DFT results

At the r2SCAN level, Sr4SeTe3 (Cmmm, #65) shows a calculated band gap of 2.15 eV.

Experimentally, WC (P-6m2) has a band gap of 0 eV (a metal, no gap). At the HSE06 level, tungsten carbide (WC) (P63/mmc, #194) shows a calculated band gap of 0.00 eV.

According to HSEsol, Al4As3Sb (R3m, #160) (+1% uniaxial strain parallel to [0001]) has a calculated band gap of 1.13 eV.

According to optB88-vdW, Ta4VMn5 (P4/mmm, #123) (+1% (001) biaxial strain) has a calculated band gap of 0.00 eV.

According to r2SCAN, NiIr5 (Cmmm) (+2% biaxial strain in the (001) plane, other dimensions held) has a calculated band gap of 0.00 eV.

According to HSE06, Au6InSb (Pmm2, #25) (+3% uniaxial strain parallel to [100]) has a calculated band gap of 0.00 eV.

At the WC level, Sc2InGa2N5 (I4mm, #107) shows a calculated band gap of 0.29 eV.

At the GW (G₀W₀@r2SCAN) level, Sc4Li4Te7Se (R3m, #160) shows a calculated band gap of 1.47 eV.

When unstrained HgCl2 (Pnma) is measured, the band gap is 4.4 eV. According to evGW0@r2SCAN, HgCl2 (Pnma) (+4.5% biaxial strain in the (100) plane, other dimensions held) has a calculated band gap of 6.17 eV.

According to ωB97X, CBr3F3Ge (C2/m, #12) (at 3 gigapascals) has a calculated band gap of 9.58 eV.

At the OFR2 level, Ag8CuSn3 (P3m1, #156) shows a calculated band gap of 0.00 eV.

According to HSEsol, MnReB8 (P2/m) (on the lattice of MnFeB8) has a calculated band gap of 0.00 eV.

According to LDA, LiScTaCoCu2Al3 (Pm, #6) has a calculated band gap of 0.00 eV.

Experimentally, NbO2 (I41/a) has a band gap of 0.88 eV. At the r2SCAN level, body-centered tetragonal niobium dioxide (I41/a, #88) shows a calculated band gap of 0.71 eV.

According to r2SCAN+D3(BJ), C6H9N5Pd (P-1, #2) (at 8 gigapascals) has a calculated band gap of 2.91 eV.

According to HSE06, Ga2Al3P5 (Cm) has a calculated band gap of 2.28 eV.

Experimentally, SrO (Fm-3m) has a band gap of 5.8 eV. According to LDA, rock salt strontium oxide has a calculated band gap of 3.18 eV.

At the LDA level, Sr3BiO6 (R-3, #148) (+0.5% uniaxial strain parallel to [0001]) shows a calculated band gap of 0.00 eV.

At the PBEsol level, Li3TaNb2Co3Al3 (Cc, #9) (remark: doubtful: the gap is so narrow that the bands may be crossed or inverted) shows a calculated band gap of 0.03 eV.

According to HSE06, NbW5Mo (Fmm2, #42) has a calculated band gap of 0.00 eV.

At the LDA level, C13H6F4O4Se (P212121, #19) shows a calculated band gap of 2.20 eV.

At the r2SCAN level, ZnAl2C (R-3m, #166) shows a calculated band gap of 0.00 eV.

At the HSE06 level, Pt4GeTe5 (R-3m, #166) (+2.4% (11-20) biaxial strain) shows a calculated band gap of 0.00 eV.

According to HSE06, IrCo6Ti5 (Cmmm) has a calculated band gap of 0.00 eV.